{"compound": "MgZr₂Au₃", "space_group": "No. 123", "method": "r²SCAN", "ρ × λ (worst axis) [×10⁻¹⁶ Ω m²]": 16.4}